[DD-RSH-CAM] wurtzite gallium monophosphide, Sn(Ga) (remark: further charges may be stable): (+1/-1) CTL above the VBM = 2.11 eV, (+1/-1) CTL below the CBM = 0.18 eV